First-principles data

According to r2SCAN meta-GGA, BaMgGa3 [I-4m2] has an average Bader volume per Ba atom of 27.2 Å3, an average Bader volume per Mg atom of 8.1 Å3 and an average Bader volume per Ga atom of 27.7 Å3.
According to r2SCAN meta-GGA, LaZrNbN3 [P2_1/m] has an average Bader volume per La atom of 17.8 Å3, an average Bader volume per Zr atom of 12.0 Å3, an average Bader volume per Nb atom of 13.0 Å3 and an average Bader volume per N atom of 12.6 Å3.
At the r2SCAN meta-GGA level, Y6Ni2N [P2_1/c] shows an average Bader volume per Y atom of 19.8 Å3, an average Bader volume per Ni atom of 34.4 Å3 and an average Bader volume per N atom of 16.1 Å3.
At the r2SCAN meta-GGA level, RuTa2(P2O7)3 [P2_1/c] shows an average Bader volume per Ru atom of 13.8 Å3, an average Bader volume per Ta atom of 9.0 Å3, an average Bader volume per P atom of 2.8 Å3 and an average Bader volume per O atom of 16.1 Å3.
According to r2SCAN+rVV10, Na5BaTaP4 [Cc] has an average Bader volume per Na atom of 10.9 Å3, an average Bader volume per Ba atom of 27.8 Å3, an average Bader volume per Ta atom of 16.3 Å3 and an average Bader volume per P atom of 45.5 Å3.
At the r2SCAN meta-GGA level, NiRhAs4 [P21/c] shows an average Bader volume per Ni atom of 12.0 Å3, an average Bader volume per Rh atom of 16.5 Å3 and an average Bader volume per As atom of 18.0 Å3.
According to r2SCAN+U, Ce2PaO4Se [P4/mmm] has an average Bader volume per Ce atom of 19.1 Å3, an average Bader volume per Pa atom of 16.5 Å3, an average Bader volume per O atom of 12.7 Å3 and an average Bader volume per Se atom of 34.3 Å3.
According to r2SCAN meta-GGA, Ca2Cu2Sn3 [C2/m] has an average Bader volume per Ca atom of 15.1 Å3, an average Bader volume per Cu atom of 20.1 Å3 and an average Bader volume per Sn atom of 29.8 Å3.
At the r2SCAN meta-GGA level, AlTi7N8 [Fm-3m] shows an average Bader volume per Al atom of 3.4 Å3, an average Bader volume per Ti atom of 7.7 Å3 and an average Bader volume per N atom of 11.6 Å3.
At the r2SCAN+rVV10 level, Cs4Pa3US12 [Im-3m] shows an average Bader volume per Cs atom of 34.9 Å3, an average Bader volume per Pa atom of 18.7 Å3, an average Bader volume per U atom of 18.5 Å3 and an average Bader volume per S atom of 30.5 Å3.
According to r2SCAN+rVV10, CH5ClNO3PZn [P21/c] has an average Bader volume per N atom of 12.3 Å3, an average Bader volume per H atom of 4.0 Å3, an average Bader volume per Zn atom of 11.5 Å3, an average Bader volume per C atom of 9.8 Å3, an average Bader volume per P atom of 3.3 Å3 and an average Bader volume per O atom of 16.9 Å3.
According to r2SCAN meta-GGA, Ti5GaSn3 [P63/mcm] has an average Bader volume per Ti atom of 12.3 Å3, an average Bader volume per Ga atom of 19.3 Å3 and an average Bader volume per Sn atom of 27.3 Å3.